Computed values

crystal & system & theory & remark & mean nearest-neighbor distance of P [Å] & displacement of P from the lattice site [Å] & mean nearest-neighbor distance of the replaced atom in the undoped host [Å] \\
\hline
heavily doped InSb (F-43m) with 3.12% substitution of Sb by P ([P] = 4.5×10²⁰ cm⁻³) & neutral dopants periodically arranged on sites of -43m symmetry, undoped lattice constants from r2SCAN+rVV10 & DFT (r2SCAN) & not checked against measurements & 2.616 & 0.00 & 2.824 \\